BTO (BaTiO3) [P-3m1] by r²SCAN shifted to the HSE06 gap → refractive index at 589 nm (E ⊥ c) 2.29, refractive index for 589 nm light polarised parallel to the c-axis 2.33 [experiment: BaTiO3 (P4mm): refractive index = 2.4 (single crystal, at 633 nm, in the basal plane); BaTiO3 (phase not stated): refractive index = 2.4 (single crystal, at 550 nm, along c, tetragonal 4mm)]